First-principles data

## Al(C2H5)2F adsorbed on the (100) facet of RuAl with Al as the terminating layer
rev-vdW-DF2 results
shortest bond from adsorbate Al to surface Al: 2.62 Å
closest Al(ads)–Ru(surf) contact: 2.64 Å
closest C(ads)–Al(surf) contact: 2.34 Å
closest F(ads)–Al(surf) contact: 1.85 Å
longest Al-C bond length in the adsorbate: 2.11 Å
longest intra-adsorbate C-C bond length: 1.54 Å

## the gas-phase reaction AlHMe2 + HF → AlHMeF + CH4
ωB97M-V//PBE0-D3(BJ) results
reaction enthalpy ΔHr at T = 298 K: -191.8 kJ mol⁻¹
Gibbs free energy of reaction at 298 K and 1 bar: -190 kJ mol⁻¹
Gibbs free energy of reaction at 500 K and 1 bar: -189 kJ mol⁻¹
Gibbs free energy of reaction at 700 K and 1 bar: -187 kJ mol⁻¹

## C-doped antipolar orthorhombic Pbca HfO2 with 12.5% of the cation sites occupied by C, fully relaxed, single Hf28C4O64 SQS
DFT (PBEsol) results
remark: not checked against measurements
E − E_mono: 83.7 meV per formula unit

## the reaction PO* → O* + P* on Al/Ni-terminated NiAl(110)
optB88-vdW//rev-vdW-DF2 results
remark: the same calculation in rev-vdW-DF2 missed its lab check
activation energy (Ea) relative to the adsorbed reactant state: 0.19 eV